Simulation summary

[PBEsol] tetragonal TiNiPd2 (P4/mmm, No. 123), at a pressure of 3 GPa: density of states N(E) averaged over approximately E_F ± 0.2 eV = 0.482 states/eV per atom, Fermi velocity averaged over the Fermi surface = 2.143 10⁵ m/s
[HISS] orthorhombic Ni2Ge (Pmmn, No. 59): density of states N(E) averaged over approximately E_F ± 0.2 eV = 0.213 states/eV per atom